Calculated properties

scandium(III) bromide (space group P63/m, #176) / LDA / mean electron effective mass 1.22 electron masses